DFT results

Boltzmann equation in r2SCAN, with Ag's mass set to 63.5 predicts that Ca2AgCoN2 (space group Pmmm) (temperature: 300, mass of: Ag, mass: 63.5) has a mean relative phonon linewidth at 300 K (BTE, r2SCAN, one element's mass changed) of 3.56 %, a share of κ_lat due to interband phonon tunnelling at 300 K (r2SCAN, Boltzmann equation, mass substitution on one element) of 3.99 %, a relative weight of four-phonon processes in the scattering of heat-conducting phonons at 300 K after changing the mass of one atomic species (r2SCAN Boltzmann transport) of 19.6 % and a mean free path Λ50 at which the normalized cumulative κ_lat reaches 0.5 (r²SCAN BTE, one element's mass modified, T = 300 K) of 9.1 nm. Boltzmann equation in r2SCAN gives GeMg2O4 (space group No. 74) a relative coherence contribution to the lattice thermal conductivity at 300 K (r2SCAN) of 3.82 %, a lattice thermal conductivity anisotropy ratio κ_max/κ_min at 300 K (BTE, r2SCAN) of 1.21, a lowest principal lattice thermal conductivity at 300 K from the phonon Boltzmann equation with r2SCAN force constants of 19.07 W m-1 K-1, a mean relative phonon linewidth at 300 K (r2SCAN) of 1.0 % and an isotropic average of the lattice thermal conductivity tensor at 300 K (Boltzmann transport, r2SCAN meta-GGA) of 20.53 W m-1 K-1. r2SCAN+U predicts that CrF6Mo (space group No. 148) has a theoretical lowest direct bandgap of 3.82 eV. r2SCAN+rVV10 predicts that Fe2Si (space group No. 164) has a ρ_calc of 7.38 g/cc, an energy relative to competing phases of 20 meV per atom, a cohesion energy of 5.12 eV per atom and a D(EF) of 0.26 per eV per atom. As measured, Fe2Si (phase not stated) has a density of 7 g/cm³.